{"compound": "Li3Pt", "space_group": "Fm-3m", "system": "neutral Pt vacancy", "method": "DFT-r2SCAN", "change in total cell magnetization due to one vacancy [Bohr magnetons]": 0.00}
{"compound": "cubic TiV₂O₄", "space_group": "Fd-3m", "system": "neutral O-site vacancy", "method": "r2SCAN+U", "change in total cell magnetization due to one vacancy [Bohr magnetons]": 0.00}
{"compound": "tetragonal Sc₄AgCd₃", "space_group": "P4/mmm", "system": "neutral Sc-site vacancy", "method": "DFT-r2SCAN", "change in total cell magnetization due to one vacancy [Bohr magnetons]": 0.00}
{"compound": "cubic NaRh₂Sb", "space_group": "Fm-3m", "system": "neutral Sb-site vacancy", "method": "r2SCAN+rVV10", "change in total cell magnetization due to one vacancy [Bohr magnetons]": 0.00}
{"compound": "TiGeO4", "space_group": "Cmmm", "system": "neutral O vacancy", "method": "DFT-r2SCAN", "remark": "unsure", "change in total cell magnetization due to one vacancy [Bohr magnetons]": 0.00}
{"compound": "tetragonal Ga₂GeTe", "space_group": "I-42d", "system": "neutral Ga-site vacancy", "method": "r2SCAN+rVV10", "change in total cell magnetization due to one vacancy [Bohr magnetons]": 0.00}
{"compound": "orthorhombic Mg₄HfN₄", "space_group": "Cmcm", "system": "neutral N-site vacancy", "method": "DFT-r2SCAN", "remark": "unsure", "change in total cell magnetization due to one vacancy [Bohr magnetons]": 0.00}
{"compound": "trigonal Ba₃Pt₂Zn₂As₄", "space_group": "P-3m1", "system": "neutral Ba-site vacancy", "method": "DFT-r2SCAN", "change in total cell magnetization due to one vacancy [Bohr magnetons]": 0.00}
{"compound": "trigonal ScHfN", "space_group": "P3m1", "system": "neutral N-site vacancy", "method": "DFT-r2SCAN", "change in total cell magnetization due to one vacancy [Bohr magnetons]": 0.62}
{"compound": "orthorhombic AgZnInSe₃", "space_group": "C222₁", "system": "neutral Zn-site vacancy", "method": "DFT-r2SCAN", "change in total cell magnetization due to one vacancy [Bohr magnetons]": 0.00}
{"compound": "orthorhombic Sr₃Ag₃Cd₂", "space_group": "Cmcm", "system": "neutral Sr-site vacancy", "method": "DFT-r2SCAN", "change in total cell magnetization due to one vacancy [Bohr magnetons]": 0.00}
{"compound": "tetragonal Nb₅C₄", "space_group": "I4/m", "system": "neutral C-site vacancy", "method": "DFT-r2SCAN", "change in total cell magnetization due to one vacancy [Bohr magnetons]": 0.00}
{"compound": "rock-salt PbSe", "system": "neutral Se-site vacancy", "method": "DFT-r2SCAN", "change in total cell magnetization due to one vacancy [Bohr magnetons]": 0.00}
{"compound": "hexagonal Y₄SnN₃", "space_group": "P6₃/mmc", "system": "neutral N-site vacancy", "method": "r2SCAN+rVV10", "change in total cell magnetization due to one vacancy [Bohr magnetons]": 0.00}
{"compound": "NdFeRu", "space_group": "Imma", "system": "neutral Fe vacancy", "method": "r2SCAN+rVV10", "remark": "4f moments left out", "change in total cell magnetization due to one vacancy [Bohr magnetons]": -2.73}
{"compound": "cubic PtZnSn", "space_group": "F-43m", "system": "neutral Zn-site vacancy", "method": "DFT-r2SCAN", "change in total cell magnetization due to one vacancy [Bohr magnetons]": 0.00}
{"compound": "monoclinic Tl₂Zr₃Te₆", "space_group": "C2/m", "system": "neutral Zr-site vacancy", "method": "DFT-r2SCAN", "change in total cell magnetization due to one vacancy [Bohr magnetons]": 0.00}
{"compound": "orthorhombic Na₂AgSb", "space_group": "Cmcm", "system": "neutral Ag-site vacancy", "method": "DFT-r2SCAN", "change in total cell magnetization due to one vacancy [Bohr magnetons]": 0.97}
{"compound": "triclinic Ti₂ON₂", "space_group": "P1", "system": "neutral N-site vacancy", "method": "DFT-r2SCAN", "change in total cell magnetization due to one vacancy [Bohr magnetons]": 0.00}
{"compound": "trirutile Fe₂TeO₆", "system": "neutral O-site vacancy", "method": "DFT-r2SCAN", "change in total cell magnetization due to one vacancy [Bohr magnetons]": 0.00}
{"compound": "La2Pt3Si", "space_group": "Pmm2", "system": "neutral La vacancy", "method": "DFT-r2SCAN", "change in total cell magnetization due to one vacancy [Bohr magnetons]": 0.00}
{"compound": "monoclinic Ag₂CdGeTe₂S₂", "space_group": "C2", "system": "neutral Ag-site vacancy", "method": "r2SCAN+rVV10", "change in total cell magnetization due to one vacancy [Bohr magnetons]": 0.00}
{"compound": "orthorhombic SiSe", "space_group": "Cmc2₁", "system": "neutral Se-site vacancy", "method": "DFT-r2SCAN", "change in total cell magnetization due to one vacancy [Bohr magnetons]": 0.00}
{"compound": "monoclinic Mn₇Si₃O₁₄", "space_group": "P2₁", "system": "neutral Si-site vacancy", "method": "DFT-r2SCAN", "change in total cell magnetization due to one vacancy [Bohr magnetons]": 2}
{"compound": "monoclinic HfMoO₄", "space_group": "C2/m", "system": "neutral Mo-site vacancy", "method": "r2SCAN+U", "change in total cell magnetization due to one vacancy [Bohr magnetons]": 6}
{"compound": "orthorhombic BaSiN₂", "space_group": "Cmce", "system": "neutral N-site vacancy", "method": "DFT-r2SCAN", "change in total cell magnetization due to one vacancy [Bohr magnetons]": 1}
{"compound": "monoclinic In₂Te₂Se", "space_group": "Cc", "system": "neutral Se-site vacancy", "method": "r2SCAN+rVV10", "change in total cell magnetization due to one vacancy [Bohr magnetons]": 0.00}
{"compound": "trigonal Ba₅Nb₄O₁₅", "space_group": "P-3m1", "system": "neutral O-site vacancy", "method": "DFT-r2SCAN", "change in total cell magnetization due to one vacancy [Bohr magnetons]": 0.01}
{"compound": "rock-salt BaO", "space_group": "Fm-3m", "system": "neutral O-site vacancy", "method": "r2SCAN+rVV10", "change in total cell magnetization due to one vacancy [Bohr magnetons]": 1.03}
{"compound": "orthorhombic Sc₄CoPt₃", "space_group": "Pmmm", "system": "neutral Pt-site vacancy", "method": "DFT-r2SCAN", "change in total cell magnetization due to one vacancy [Bohr magnetons]": 0.00}
{"compound": "orthorhombic perovskite CdSnO₃", "system": "neutral Cd-site vacancy", "method": "DFT-r2SCAN", "change in total cell magnetization due to one vacancy [Bohr magnetons]": 2}
{"compound": "1T-PtS₂", "system": "neutral S-site vacancy", "method": "r2SCANh", "change in total cell magnetization due to one vacancy [Bohr magnetons]": 0.00}